Calculated properties

La2InAlO6 in R-3 was studied in r²SCAN, where its heat of formation equals -3.16 eV per atom. Within HSE, PbPtF6 in R-3 is found to have a heat of formation of -1.86 eV per atom. BiNi3O6 in R3 was studied in r²SCAN+U, where its heat of formation equals -1.07 eV per atom. TaV6Ge6 in P6/mmm was studied in r²SCAN, where its heat of formation equals -0.35 eV per atom. Within GGA-PBE, KFeAuAs2 in I-4m2 is found to have a heat of formation of -0.19 eV per atom. Within r²SCAN, CsPbVO4 in Pnma is found to have a heat of formation of -2.21 eV per atom. Within GGA-PBE, MoAl3 in C2/m is found to have a heat of formation of -0.31 eV per atom. LuAuO2 in P6_3/mmc was studied in r²SCAN+rVV10, where its heat of formation equals -2.44 eV per atom. Within r²SCAN, Ra2MgReO6 in Fm-3m is found to have a heat of formation of -2.61 eV per atom. Fe2ClF5 in Imm2 was studied in r²SCAN+rVV10, where its heat of formation equals -2.35 eV per atom. Cs2TcBr5 in P4/mmm was studied in r²SCAN+rVV10, where its heat of formation equals -1.32 eV per atom. Within r²SCAN, Ho2Cu4Ge3Si in P4mm is found to have a heat of formation of -0.57 eV per atom. Ag2ZnGaS4 in I-4 was studied in r²SCAN, where its heat of formation equals -0.52 eV per atom. Within HSE, Li2TiGeO5 in P4/nmm is found to have a heat of formation of -2.43 eV per atom. Within r²SCAN+rVV10, KCoBr3 in P63/mmc is found to have a heat of formation of -1.16 eV per atom. Na4Ag6Hg2S7 in Fmm2 was studied in r²SCAN, where its heat of formation equals -0.52 eV per atom. Within HSE, AgBiO2 in C2/c is found to have a heat of formation of -0.68 eV per atom. CeRh2Al5 in Immm was studied in GGA-PBE, where its heat of formation equals -0.73 eV per atom. Within HSE, BiSnO2I in Cmcm is found to have a heat of formation of -1.01 eV per atom. Mg2PtAg in Fm-3m was studied in GGA-PBE, where its heat of formation equals -0.57 eV per atom. Within r²SCAN, Y2ScGe2 in Pnma is found to have a heat of formation of -0.86 eV per atom. CsZnSb in P63/mmc was studied in r²SCAN, where its heat of formation equals -0.51 eV per atom. Within r²SCAN, C15 LuRh2 is found to have a heat of formation of -0.79 eV per atom. Within GGA-PBE, NaOH in P6_3/m is found to have a heat of formation of -1.29 eV per atom. In experiments on NaOH (rhombic, Cmcm), the formation enthalpy is -1.47 eV/atom (298 K).